First-principles data

Ge, C_Ge-N_Ge associate, at the measured lattice, charge -1, C3v symmetry, local vibrational mode: the 2nd highest of 3, 2-fold degenerate by r2SCAN (remark: the cell may be too small) → fractional contribution of the defect's nitrogen atom to the kinetic energy of the mode 0.92, mode KE fraction on one Ge at 1.95 Å from defect N (max. of 3 values) 0.03, mode KE fraction on one Ge at 1.95 Å from defect N (2nd highest of 3 values) 0.03, kinetic energy fraction of the mode localised on the 3rd largest contributor of the 3 Ge neighbours at 1.95 Å from the defect N 0.03
InP, Be_In-V_P associate, charge 0, Cs symmetry, local vibrational mode: the 8th highest of 9, in a phonon gap by r2SCAN → mode KE fraction on one P at 2.17 Å from defect Be (max. of 3 values) 0.39, mode KE fraction on one P at 2.17 Å from defect Be (2nd highest of 3 values) 0.15, fractional contribution of the defect's beryllium atom to the kinetic energy of the mode 0.11, kinetic energy fraction of the mode localised on the 3rd largest contributor of the 3 P neighbours at 2.17 Å from the defect Be 0.07